hydroxylated (-111) surface of monoclinic HfO2 with 2.3 terminal and 2.3 bridging OH groups per nm², surface O atom (bonded to 2 Hf, and to Ti of the adsorbate; 0.7 Å below the adsorbate-free surface's top heavy atom) beside the adsorbed product of the step O-H* + O-Ti(OiPr)3* → (O)2Ti(OiPr)2* + iPrOH (earlier: Ti(OiPr)4 binds at O-H and loses OiPr as iPrOH), coverage 0.76 × 10¹⁴ cm⁻²
functional: r2SCAN on r2SCAN+rVV10 geometries
remark: the product may have lower forms
Bader effective charge of oxygen in the ground state: -1.26 e
atoms-in-molecules (AIM) charge on O with the core vacancy present and its charge counted: -0.78 e